First-principles data

crystal  space group  system  theory  remark  result
additional tungsten atom in the amorphous Ta<sub>3</sub>N<sub>5</sub> matrix  -  q = +4, midgap Fermi level, mean over the most stable site in each supercell  r²SCAN+rVV10 on r²SCAN geometries  not checked against measurements; a learned potential made the glass; charge or spin leaves the guest in some cells; the glass settled further in some cells; an electronic state is unsure  solution energy (against bulk W) -3.78 eV; solution energy (against a free W atom) -12.13 eV
additional molybdenum atom in the amorphous SrTiO<sub>3</sub> matrix  -  q = +1, midgap Fermi level, mean over the most stable site in each supercell  r²SCAN+rVV10 on r²SCAN geometries  not checked against measurements; a learned potential made the glass  solution energy (against bulk Mo) 1.53 eV; solution energy (against a free Mo atom) -4.46 eV
MoC  P-6m2  interstitial Au atom (Au<sub>i</sub>)  optB86b-vdW on r²SCAN geometries  not checked against measurements; it pushes an atom of C off its site  solution energy (against bulk Au) 11.17 eV
RuO<sub>2</sub>  P4<sub>2</sub>/mnm  interstitial S atom (S<sub>i</sub>), most stable site, S next to 3 O, host Ru displaced off the lattice sites, S taken from S<sub>2</sub> gas  PBEsol on rescaled r²SCAN geometries  not checked against measurements; run without spin, though r2SCAN would give the crystal moments  solution energy (without zero-point energy) 3.00 eV; solution energy (with zero-point energy from r2SCAN) 3.10 eV